Computed values

We ran r²SCAN+U on Cu₆CrO₈ in Pm3̄ (at a temperature of 300 K) and found that its cubic forces at classical thermal displacements percent of harmonic is 17, its four phonon percent of heat carrying phonons scattering is 6 and its tunnelling percent of conductivity is 5.
We ran r²SCAN+U+rVV10 on Fe₂(C₂O₄)(HPO₄)₂·2H₂O in P1̄ (at a temperature of 300 K) and found that its median speed (heat carriers along the best direction) is 2.3 km/s and its median lifetime (heat carriers along the best direction) is 8.6 ps.
We ran r²SCAN+U on Co₃Cr₃Te₂O₁₆ in Cm and found that its electron density of states mass is 2.8 m_e, its effective density of conduction states at 300 K is 1.2e+20 per cm³, its distance to the conduction bottom of the other spin is 1.36 eV, its hole mass is 2.5 m_e and its hole density of states mass is 3.8 m_e.
When Sr₈Cu₃In₄N₅ in Immm is calculated with r²SCAN+SOC (remark: The undoped crystal's own electrons and holes change the coefficient by 10 μV/K or more up to 10²⁰ per cm³ at 300 K, up to 10²¹ at 600 K and up to 10²¹ at 900 K, and the second set's often at heavier doping and lower temperature too. Those values, of which some even have their sign reversed, hang on the overlap, and on giving electrons and holes the same relaxation time. r2SCAN can close a real gap), the undoped Seebeck coefficient with scattering by density of states (900 K) is -28 μV/K.
We ran r²SCAN+rVV10 on K₃La₂NpS₆ in C2/m and found that its field gradient Vzz (La) is 6.17 ×10²¹ V/m², its field gradient's asymmetry (La) is 0.00, its quadrupole coupling size (La) is 30.7 MHz and its highest NQR line (La) is 6.59 MHz.
We ran r²SCAN+SOC on HfZrFeRu in F4̄3m and found that its orbital moments (spins along c, Fe) is 0.017 μB, its orbital moments (spins along c, Ru) is 0.001 μB and its orbital moments (spins along a, Fe) is 0.017 μB.
We ran r2SCAN on NiPdPt₂ in R3̄m and found that its field gradient Vzz (Pt) is 2.63 ×10²¹ V/m² and its field gradient's asymmetry (Pt) is 0.00.
We ran r²SCAN+rVV10 on Cu2CdIn2Se5 in Cm and found that its rms displacement along one axis at 298 K (Cu) is 0.146 Å, its rms displacement along one axis at 298 K (Cd) is 0.142 Å, its rms displacement along one axis at 298 K (In) is 0.119 Å and its rms displacement along one axis at 298 K (Se) is 0.116 Å.
When Sc₈IrGa₃ in P6₃mc is calculated with r2SCAN, the field gradient Vzz (Ir) is 11.5 ×10²¹ V/m², the field gradient's asymmetry (Ir) is 0.00, the quadrupole coupling size (Ir) is 228 MHz and the highest NQR line (Ir) is 114 MHz.
We ran r²SCAN with HSE06 band edges on substitutional cobalt on the titanium site in rhombohedral barium metatitanate (optimal growth conditions for forming the defect) and found that its formation energy with Fermi level in mid gap is 0.58 eV.
When P2/c ScNbO₄(010)/R3̄m Ge₄As₂Te₇(0001) is calculated with r²SCAN+rVV10 with HSE06 band edges (remark: this method missed its lab check), the conduction offset (film less substrate) is 1.43 eV.
We ran r²SCAN+rVV10 on 1L-PbFI/1L-Bi₂Te₃ and found that its interface dipole is -0.079 eV.
We ran HSE06+SOC on hole carriers in ordered CuIn₀.₅Ga₀.₅Se₂ in I4̄2m and found that its Seebeck coefficient at 900 K (doping 1e+18 per cm³) is 490 μV/K, its Seebeck coefficient at 900 K (doping 1e+19 per cm³) is 487 μV/K, its Seebeck coefficient at 900 K (doping 1e+20 per cm³) is 299 μV/K and its Seebeck coefficient at 900 K (doping 1e+21 per cm³) is 142 μV/K.
When CB electrons in As₂Te₂S in R3̄m is calculated with HSE06+SOC, the highest power factor over relaxation time (with a coefficient of at least 100 microvolt per K, 600 K) is 56 ×10¹⁰ W/(m K² s).
We ran r²SCAN with HSE06 band edges on substitutional manganese on the strontium site in Sr₃B₂S₆ in C2/c (at (0.16, 0.49, 0.59), Wyckoff 8f, defect E_form minimized over allowed chemical potentials) and found that its formation energy with Fermi level in mid gap is 1.21 eV.
We ran r2SCAN on Ti2Fe2Zn in Immm and found that its Curie temperature is 373 K.